| Compound | Case | Functional | Remark | Stable charge across the gap of amorphous InGaZn4O7 [e] |
|---|---|---|---|---|
| interstitial Li near the interface of amorphous Al2O3 on amorphous InGaZn4O7 | 1.3 Å into the amorphous Al2O3 from interface 1, bonded to 4 O at charge +1 | HISS | one site in one model; shallow levels aren't counted | 1 |
| N on O's site near the interface of amorphous HfO2 on amorphous InGaZn4O7 | 5.5 Å into the amorphous HfO2 from interface 2, at a site bonded to 4 Hf | r2SCAN | one site in one model; shallow levels aren't counted; includes a wider rearrangement of the stack; a more oxidized form may be more stable | 5 |